Aurivillius-phase Ta2Bi2SrO9 (Cmc21), Pt_Sr defect by r2SCAN with HSE06 band edges (remark: spin-orbit coupling matters here, and is left out; less sure for a partly filled d or f shell; the host's gap is unsure) -> (4+/2+) charge transition level above the VBM 0.83 eV, (4+/2+) charge transition level below the CBM 2.94 eV, (2+/0) charge transition level above the VBM 1.60 eV, (2+/0) charge transition level below the CBM 2.17 eV, (0/2-) charge transition level above the VBM 2.84 eV, (0/2-) charge transition level below the CBM 0.93 eV
amorphous InZnO_x (In/Zn = 1/3), Zn atom (neighbours O at 1.94, 2.00 and 2.04 Å; H at 1.58 Å; nearest metal Zn at 2.95 Å; 1.58 Å from the defect) at interstitial H (charge -1; as H on metal; nearest metals Zn at 1.6 Å, In at 1.9 Å, Zn at 2.4 Å, Zn at 3.1 Å and Zn at 3.4 Å) by HSE06 on r2SCAN geometries (remark: such values missed their lab check; a learned potential made the glass; usually not the lowest form at this charge; the sign means little, as η is near 1) -> ⁶⁷Zn quadrupolar coupling constant C_Q 16.1 MHz, quadrupolar asymmetry parameter ηQ 0.92
amorphous InZnO_x (In/Zn = 1/5), O atom (bonded to 1 In and 3 Zn; 2.99 Å from the defect) at an O vacancy holding two H (charge +2; as one H on metal and a hydroxyl; the missing O was bonded to 2 In and 2 Zn; nearest metals Zn at 1.8 Å, In at 2.4 Å, In at 2.4 Å, Zn at 2.8 Å and Zn at 3.6 Å) by r2SCAN meta-GGA (remark: not checked against measurements; a learned potential made the glass; without the cell's charged background, about 0.2 eV higher per unit of positive charge; with the core hole its sign may differ) -> initial-state chemical shift of the O 1s binding energy from its mean in the defect-free film 0.06 eV, initial-state chemical shift of the O 1s XPS binding energy from the same atom's defect-free value 0.28 eV
α-cristobalite SiO2(101) with 4.9 single silanols per nm², band of the O-H stretch of weakly hydrogen-bonded OH bonded to Si (the higher in wavenumber of 2 such; 3 modes per cell) at the reacting site before the step O-H* + Hf(OMe)4 → O-Hf(OMe)3* + MeOH, 1.6 nm² cell by r2SCAN+rVV10 (remark: such values missed their lab check in r2SCAN+rVV10; rough for a hydrogen-bonded group) -> ν_anh (Morse estimate) 3582 cm^-1